Computed values

| Compound | Symmetry | System | Functional | Shortest distance from Co to the nearest Co [Å] | Shortest distance from Co to the nearest Ti [Å] | Shortest distance from Co to the nearest Si [Å] | Shortest distance from Ti to the nearest Ti [Å] | Shortest distance from Ti to the nearest Si [Å] | Shortest distance from Si to the nearest Si [Å] |
|---|---|---|---|---|---|---|---|---|---|
| titanium disilicide (TiSi₂) | Fddd, no. 70 | Co randomly substituted for Ti, defect-to-lattice-site ratio 11.9:100, corresponding to 36% of the titanium positions | DFT-PBEsol | 2.88 | 2.83 | 2.26 | 2.97 | 2.44 | 2.36 |